Crystal, Space group, Method, Remark, ΔH_mix relative to MgGeP2 (I-42d) and MgGeAs2 (I-42d) [meV/atom]
ordered MgGeAs1.5P0.5, C2, HSEsol, doubtful: it includes the strain energy of another functional's geometry, 2.004